DFT results

Q: What does rev-vdW-DF2 give for an ordered monolayer of the carboxylic acid C11H5F17O2 (R-COOH → RCOO* + ½ H2, R = 1H,1H,2H,2H-perfluorodecyl) on bare CoSi2(111), ending in a Si-Co-Si trilayer (3.28 molecules per nm², 2 per cell) (remark: this kind of calculation missed its lab check; such tilts were far too large)?
A: The average cant angle of the tails, measured from the surface normal is 33.5 deg.